Simulation summary

Compound & Space group & Functional & Result \\
\hline
Ni$_2$(Se$_2$O$_7$)(SeO$_4$) & Amm2 & r²SCAN+U+rVV10 & mass density 4.27 g cm⁻³; E$_{compound}$ − E$_{competing}$ phases 37 meV per atom \\
Li3Ti5Ir3Pt2Sn5 & I-4m2 & the study of doping limits (r²SCAN+rVV10, against HSE06's band edges) & p-type doping limit relative to the valence band maximum 0.31 eV; n-type doping limit below the conduction band minimum 0.68 eV \\
Ag3TaS4 & P-43m & r2SCAN & rigidity modulus 11 GPa; elastic modulus (E) 28 GPa \\
Ti2AgC & P4/nmm & r2SCAN & average volume per atom 14.0 Å³/atom \\